With DFT-r2SCAN, we obtain for Al8Fe4Sm(100) surface (space group No. 139) an adsorption energy of O by r2SCAN of -1.93 eV, an adsorption energy of N by r2SCAN of -1.63 eV and an adsorption energy of N less that of O by r2SCAN of 0.297 eV.
Calculations on Ag3P6Si3Sn2 (space group No. 217) with r2SCAN+rVV10 yield a density of 4.96 g/cm³, an energy above competing phases of -58 meV/atom and a cohesive energy of 3.90 eV/atom.
With DFT-r2SCAN, we obtain for AlB2-type B2Mn a net magnetic moment of 0.00 μB per atom. As measured, it has a saturation moment per atom of 0.0633 μB (AlB2 type).
With DFT-r2SCAN, we obtain for ErPt2Si2 (space group No. 129) (remark: 4f moments left out) a net magnetic moment of 0.00 μB per atom.
With r2SCAN+rVV10, we obtain for Ag2InGaSe4 (space group I-4) a density of 5.70 g/cm³, an energy above competing phases of 1 meV/atom and a cohesive energy of 3.35 eV/atom.
With DFT-r2SCAN, we obtain for a Si interstitial defect in ordered W0.5Mo0.5 (space group No. 227) a volume that one added Si atom takes up of 21.3 Å³ and a change of the cell's net moment with one Si atom added of 0.00 μB.
Calculations on a neutral O vacancy in AgAsO3 (space group No. 2) with DFT-r2SCAN yield a change of the net moment by a vacancy of 0.00 μB.
With r2SCAN+U, we obtain for BiCo8F4O16P3 (space group No. 1) a volume of 11.7 Å³ per atom.
Calculations on a F interstitial defect in SeTe2Zn3 (space group No. 9) with r2SCAN+rVV10 yield a volume that one added F atom takes up of 3.8 Å³ and a change of the cell's net moment with one F atom added of 0.00 μB.
Calculations on La4OSb2 (space group No. 139) with r2SCAN+rVV10 yield a bulk modulus of 70 GPa.
With DFT-r2SCAN, we obtain for CuGdIr (space group No. 74) a calculated band gap of 0.00 eV.
With r2SCAN+rVV10, we obtain for Ag5Hg(001) surface (space group No. 65) a surface energy of 1.19 J/m².